DFT results

Q: What does DFT-PBEsol give for the band of the Ge-H stretch of GeH bonded to B, Ge and two Si (one mode per cell) at the reacting site after the step BH3(g) + H* → BH2* + H2(g) (at a surface Ge atom next to Ge) on hydrogen-terminated Si(001) 2×1 surface (2.4 nm² surface cell) (remark: the product may have lower forms)?
A: The ⟨d⟩ of the stretching bonds is 1.556 Å.

Q: What does r²SCAN+rVV10 give for the band of the Si-O stretch of OH bonded to Si (mixed with the bend of OH bonded to Si; motion of the slab's own bonds; 4 modes per cell) at the reacting site before the step O-H* + Ru(EtCp)(dmpd) → O-Ru(EtCp)* + Hdmpd (dmpd = 2,4-dimethylpentadienyl) on α-cristobalite SiO<sub>2</sub>(101) with a single-silanol density of 4.9 nm⁻² (1.6 nm² surface cell)?
A: The ⟨d⟩ of the stretching bonds is 1.630 Å, the interatomic force constant along the bond axis, from the Cartesian Hessian is 26.4 eV/Å² and the contribution of the assigned motion to the band is 50 %.